First-principles data

At the optB88-vdW level, the (11-20) surface of RbBrF2 (space group R-3m) (6.8 Å film) (remark: doubtful: it includes the strain energy of another functional's geometry) shows a surface formation energy of 0.2 J m⁻².